Simulation summary

Task: estimate the r²SCAN result for Ag2Zn2Sn (space group #127).
Answer: average QTAIM atomic volume of Ag 19.1 Å³, average QTAIM atomic volume of Zn 14.8 Å³ and average QTAIM atomic volume of Sn 23.2 Å³

Q: What does r²SCAN give for AgPdAs2O7 (space group #5)?
A: The energy above the convex hull is 60 meV atom⁻¹, the cohesive energy is 3.87 eV per atom and the mass density is 5.56 g/cm³.

Task: estimate the r2SCAN+U result for VOF2 (space group P1).
Answer: spin splitting between the valence band edges 0.09 eV and opposite-spin CBM relative to the overall CBM 0.80 eV

Q: What does r²SCAN give for Fe2Pd4Pt3 (space group #12)?
A: The density of states at the Fermi level with spin-orbit coupling is 0.79 per eV per atom.

Task: estimate the r2SCAN+rVV10 result for IrSe2F (space group #160).
Answer: E_form -0.7 eV per atom

Task: estimate the r²SCAN result for Zr2RhIr (space group #63).
Answer: mean atomic volume 18 Å³/atom

Q: What does r²SCAN give for the Mössbauer hyperfine parameters of 121Sb in Pd8Bi2Sb (space group #71)?
A: The isomeric shift of Sb referred to InSb is 1.43 mm/s, the Sb Mössbauer quadrupole coupling constant e²qQ is 2.34 mm/s, the EFG tensor eigenvalue Vzz for Sb is -5.34 ×10²¹ V/m² and the EFG asymmetry parameter η at the Sb site is 0.48.

Q: What does r²SCAN give for Sr4PaNp3N8 (space group #166)?
A: The local magnetic moment on Pa is 0.15 μB and the local magnetic moment on Np is 2.83 μB.

Task: estimate the r2SCAN+rVV10 result for C10H14ClMnN5O5 (space group #2).
Answer: EFG tensor eigenvalue Vzz for Mn -1.93 ×10²¹ V/m², EFG asymmetry parameter η at the Mn site 0.67, magnitude of the Mn quadrupole coupling constant 15.4 MHz, Mn NQR frequency ν_NQR (highest line) 4.31 MHz, EFG tensor eigenvalue Vzz for Cl 4.23 ×10²¹ V/m² and EFG asymmetry parameter η at the Cl site 0.33

Q: What does r²SCAN give for Ba2ZnSn2 (space group #12)?
A: The real part of the dielectric constant at a wavelength of 633 nm is 6.3 and the absorptive part ε2 of the complex permittivity for 633 nm light is 16.

Task: estimate the r2SCAN shifted to the HSE06 gap result for AgInP2O7 (space group P21/c).
Answer: direct-transition absorption onset at α = 1 × 10⁴ cm⁻¹ 5.57 eV, calculated absorption onset relative to the band gap 1.08 eV, direct-transition absorption onset at α = 10 × 10⁴ cm⁻¹ 7.23 eV, direct absorption coefficient at 589 nm 0.00 per μm and maximum theoretical PV efficiency for a 0.5-micrometer-thick absorber (direct absorption only) 0.0 %

Task: estimate the r²SCAN result for RhPd2Be3 (space group #123).
Answer: bandwidth of hyperbolic dispersion 0.00 eV and average imaginary part of the interband relative permittivity (800–2500 nm) 19

Task: estimate the r2SCAN+U result for RbNiRu2O8 (space group C2/m).
Answer: largest local spin moment inside an integration sphere 1.57 μB

Q: What does r2SCAN+U shifted to the HSE06 gap give for CaGa2VO6 (space group #15)?
A: The direct-transition absorption onset at α = 1 × 10⁴ cm⁻¹ is 3.35 eV, the calculated absorption onset relative to the band gap is 0.06 eV, the direct-transition absorption onset at α = 10 × 10⁴ cm⁻¹ is 5.71 eV, the direct absorption coefficient at 589 nm is 0.00 per μm and the maximum theoretical PV efficiency for a 0.5-micrometer-thick absorber (direct absorption only) is 0.7 %.

Task: estimate the r2SCAN+rVV10 result for Rb2AgSbS4 (space group #14).
Answer: per-atom electron population of the occupied Rb(4p) states 6.0, barycentre of the filled part of the Rb 4p band referenced to the valence band edge Ev -10.21 eV, per-atom electron population of the occupied Ag(4d) states 9.8, barycentre of the filled part of the Ag 4d band referenced to the valence band edge Ev -2.65 eV, per-atom electron population of the occupied Sb(5s) states 1.3 and barycentre of the filled part of the Sb 5s band referenced to the valence band edge Ev -10.61 eV

Q: What does r²SCAN give for HfZr3CN3 (space group Pm-3m)?
A: The average imaginary part of the interband relative permittivity (800–2500 nm) is 14.